Computed values

r2SCAN gives Cu2 Dy1 Ge2 in I4/mmm, No. 139 a phonon-limited resistivity at 300 K along the most conductive direction (r2SCAN) of 13.28 uOhm cm, a r2SCAN electrical resistivity anisotropy ratio (max/min) of 1.10, an electrical resistivity due to phonon scattering at 77 K, calculated with Ziman's formula and the r2SCAN functional of 2.45 uOhm cm, a temperature coefficient of the phonon-limited resistivity at 300 K in r2SCAN of 0.355 % per K, an electron transport lifetime τtr at 300 K (Drude model, r2SCAN) of 15.3 fs and a ħω_p (r²SCAN) of 4.84 eV.